compound; space group; system; theory; directionally averaged hole effective mass (harmonic mean) [m_0]
monoclinic Cd3Zn2Te4Se; Cm; pressurized to 3 GPa; GGA-PBEsol; 0.169